DFT (PBEsol) run on tetragonal Rh₂ZnGa [P4/mmm] finished: density of states within about 0.2 eV of the Fermi level = 0.275 states/eV per atom, mean Fermi velocity = 7.148 10⁵ m/s, shear modulus (Hill average) = 95.46 GPa, Young's modulus (Hill average) = 248.6 GPa, elastic constant C11 = 313.1 GPa, elastic constant C12 = 160.2 GPa
SCAN+rVV10 run on rhombohedral BaPd₂Sn [R3̄m] finished: volume = 25.4 Å³/atom
r2SCAN+D3(BJ) run on monoclinic PtSeSO₈ [Cm], (010) in-plane biaxial strain of +0.8% finished: lattice constant a = 9.842 Å, lattice constant b = 6.623 Å, lattice constant c = 4.690 Å, density = 4.804 g/cm³, mean distance to the nearest neighbour = 1.607 Å, shortest distance from O to its first shell of neighbours = 1.417 Å
PET-MAD-S 1.6 (machine-learned potential) run on TaMoGe2Si2 [Amm2] finished: volume = 14.6 Å³/atom
hybrid DFT (HSE06) run on rhombohedral Zn₂STe [R3m], sheared by +1.8% between the [0001] and [11̄00] axes finished: lowest optical phonon at the zone centre (negative if imaginary) = 37.25 cm⁻¹
DFT (r2SCAN) run on tetragonal Ca₂YZn₃ [P4/mmm] finished: density of states within about 0.2 eV of the Fermi level = 0.618 states/eV per atom, Drude plasma energy (mean over directions) = 4.800 eV, Drude plasma energy (in the basal plane) = 5.071 eV, resistivity times mean free path, ρλ (mean over directions) = 12.93 10⁻¹⁶ Ω m², resistivity times mean free path, ρλ (in the basal plane) = 11.72 10⁻¹⁶ Ω m², resistivity times mean free path, ρλ (along c) = 16.31 10⁻¹⁶ Ω m²
hybrid DFT (HSE06) run on cubic HfPtCuZn [F4̄3m], lattice parameters set to TaPtCuZn values finished: lowest optical phonon at the zone centre (negative if imaginary) = 113.6 cm⁻¹
MS-B86bl run on rhombohedral CsAcSeTe [R3m] finished: formation energy = -1.68 eV/atom
hybrid DFT (HSE06) run on orthorhombic HfTi₂Cr [Immm] finished: volume = 16.9 Å³/atom
DFT (r2SCAN) run on IrCo2Ga3 [P4/mmm] finished: lattice constant a = 2.917 Å, density = 11.57 g/cm³, mean distance to the nearest neighbour = 2.502 Å, mean distance from Ga to its 14 nearest neighbours = 2.695 Å
AM05 run on SrAl2Si2O8 [P-3] finished: volume = 13.9 Å³/atom
hybrid DFT (HSE06) run on tetragonal CsSn₄Bi₃ [P4/mmm] finished: calculated band gap = 0.00 eV
LAK run on monoclinic Ge₂BiSbSe₅ [Cm], +1% strain along the [100] axis, no transverse cell relaxation finished: calculated band gap = 0.28 eV
SCAN+rVV10 run on tetragonal Sc₃PdC [I4/mcm] (remark: doubtful: it includes the strain energy of another functional's geometry) finished: formation energy = -0.74 eV/atom
DFT (r2SCAN) run on cubic Ni₃AgN [Pm3̄m], (001) in-plane biaxial strain of -3% finished: lowest optical phonon at the zone centre (negative if imaginary) = 142.0 cm⁻¹
DFT (PBEsol) run on orthorhombic MgScZn₄ [Pmmm] finished: volume = 16.5 Å³/atom
HISS run on monoclinic Ga₂Al₂As₃Sb [C2] (remark: without LO-TO splitting) finished: highest zone-center phonon frequency = 366 cm-1
hybrid DFT (HSE06) run on monoclinic ScTaO₄ [C2/c] finished: lattice constant a = 6.754 Å, lattice constant b = 10.63 Å, lattice constant c = 4.918 Å, density = 7.297 g/cm³, mean distance to the nearest neighbour = 1.936 Å, β of the conventional cell = 131.6 °
DFT (PBEsol) run on monoclinic Ca₄MgZnO₆ [C2/m] finished: mean electronic relative permittivity = 4.048, long-wavelength refractive index (mean over directions) = 2.012
DFT (PBEsol) run on trigonal SrBi₂O₆ [P3̄1m], at 9 GPa finished: lowest optical phonon at the zone centre (negative if imaginary) = 69.35 cm⁻¹, mean electronic relative permittivity = 4.553, long-wavelength refractive index (mean over directions) = 2.134, birefringence (extraordinary less ordinary index) = -0.275
DFT (r2SCAN) run on trigonal Pt₂CdB [P3̄m1] (remark: doubtful: it relaxed to a cell whose proportions differ from the given one's by over 8%) finished: resistivity times mean free path, ρλ (along c) = 11.88 10⁻¹⁶ Ω m²
DFT (r2SCAN) run on rhombohedral Zn₂Sn₂SeTe₃ [R3m] (remark: without LO-TO splitting) finished: highest zone-center phonon frequency = 148 cm-1
hybrid DFT (HSE06) run on tetragonal ZrHfZn [I4mm] finished: lowest optical phonon at the zone centre (negative if imaginary) = 142.2 cm⁻¹
TPSS run on monoclinic BaCa₂C₃N₆ [C2/m] (remark: doubtful: it includes the strain energy of another functional's geometry) finished: formation energy = -0.90 eV/atom
DFT (PBEsol) run on tetragonal CaPdCuGe₂ [I4̄m2] finished: phonon-limited resistivity at 300 K = 19.8 μΩ cm
rSCAN run on Li3Zn [P-6m2] finished: density of states within about 0.2 eV of the Fermi level = 0.354 states/eV per atom, mean Fermi velocity = 8.775 10⁵ m/s
DFT (PBEsol) run on tetragonal HfAgPtZn [I4̄m2], lattice parameters set to HfRhPtZn values finished: resistivity times mean free path, ρλ (in the basal plane) = 11.62 10⁻¹⁶ Ω m², resistivity times mean free path, ρλ (along c) = 22.70 10⁻¹⁶ Ω m²
hybrid DFT (HSE06) run on monoclinic Zn₂Cd₂STe₃ [C2] finished: mean electron effective mass = 0.12 m_e
DFT (LDA) run on hexagonal Hf₂S [P6₃/mmc], (101̄0) in-plane biaxial strain of -1.2% finished: energy relative to the unstrained cell = 4.456 meV/atom, mean in-plane stress, positive in tension = -3.313 GPa
hybrid DFT (HSE06) run on monoclinic Cs₂K₃NaH₄F₂ [C2] (remark: doubtful: it includes the strain energy of another functional's geometry) finished: formation energy = -1.01 eV/atom
DFT (r2SCAN) run on monoclinic V₂Au [C2/m], under uniaxial strain of -2.4% in the [001] direction finished: volume = 14.5 Å³/atom
DFT (LDA) run on tetragonal MgTiCu₂ [P4/mmm] finished: formation energy = -0.08 eV/atom